Simulation summary

zinc-blende beryllium selenide, I(Se) center, 6.25% I substitution
functional: DD-RSH-CAM
calculated widest gap near the Fermi level: 3.088 eV
calculated gap between filled and empty levels: 0.000 eV
experiment: undoped BeSe (F-43m): band gap = 4.2 eV

Sn2SrTe3 in P-3m1, No. 164
functional: r2SCAN meta-GGA
calculated widest gap near the Fermi level: 0.903 eV
calculated gap between filled and empty levels: 0.903 eV

ZnTa2O6 in Imm2
functional: HSE06 hybrid DFT
calculated widest gap near the Fermi level: 4.465 eV
calculated gap between filled and empty levels: 4.465 eV
experiment: ZnTa2O6 (Pbcn): band gap = 4.36 eV

germanium disulfide (GeS2) in I-42d, No. 122, Mg(Ge) center, substituted fraction x = 1/10
functional: r2SCAN meta-GGA
calculated widest gap near the Fermi level: 2.633 eV
calculated gap between filled and empty levels: 0.000 eV
experiment: undoped GeS2 (amorphous): optical gap = 3.07 eV

Zn3Hg2MgTe6 in P3m1, No. 156
functional: HISS+SOC
calculated widest gap near the Fermi level: 1.216 eV
calculated gap between filled and empty levels: 1.216 eV

chalcopyrite zinc germanium arsenide
functional: r2SCAN meta-GGA
calculated widest gap near the Fermi level: 0.606 eV
calculated gap between filled and empty levels: 0.606 eV
experiment: band gap = 1.15 eV (chalcopyrite, 300 K)

K2CsBr3 in P-3m1, No. 164, S(Br) center (next to 6 K), substituted fraction x = 1/12
functional: HSE06 hybrid DFT
calculated widest gap near the Fermi level: 2.558 eV
calculated gap between filled and empty levels: 1.994 eV
net spin moment of the cell: 1 μB

Ga3InP4 in Amm2, No. 38
functional: HSE06 hybrid DFT
calculated widest gap near the Fermi level: 1.929 eV
calculated gap between filled and empty levels: 1.929 eV

HgPdCs2Br6 in I4/mmm, No. 139, V(Pd)^{×} center, 40-atom simulation cell
functional: r2SCAN meta-GGA
calculated widest gap near the Fermi level: 0.454 eV
calculated gap between filled and empty levels: 0.000 eV

PtTeSe4, neutral Se vacancy (next to 1 Pt and 2 Te) in a sheet, 36-atom cell
functional: HSE06 hybrid DFT
calculated widest gap near the Fermi level: 1.174 eV
calculated gap between filled and empty levels: 1.174 eV

Sn6SiO8 in F-43m, No. 216, Mn(Sn) center, 8.33% Mn substitution
functional: r2SCAN meta-GGA
calculated widest gap near the Fermi level: 1.528 eV
calculated gap between filled and empty levels: 1.528 eV

Ba2LaNbO6 in C2/m, Nd substituting for La, 1 in 4
functional: HSE06 hybrid DFT
remark: doubtful
calculated widest gap near the Fermi level: 4.377 eV

GaAl5P5As in Pm, Sb substituting for P (site 3 of 5), 1 in 10
functional: DD-r2SCANH
calculated widest gap near the Fermi level: 1.952 eV
calculated gap between filled and empty levels: 1.952 eV

paraelectric barium aluminate, As(O) center (5-fold site), 12.5% As substitution
functional: r2SCAN0
remark: doubtful
calculated widest gap near the Fermi level: 2.319 eV
experiment: undoped BaAl2O4 (P63): band gap = 5.8 eV (approximate)

Ga3P2As in P3m1, No. 156, Sn(Ga) center (site 2 of 6), substituted fraction x = 1/24
functional: M06-SX
remark: doubtful
calculated widest gap near the Fermi level: 1.193 eV
net spin moment of the cell: 0.000 μB
largest spin moment on one atom: 0.000 μB

AlScN2 in Cm, No. 8
functional: SCAN
calculated widest gap near the Fermi level: 0.952 eV
calculated gap between filled and empty levels: 0.952 eV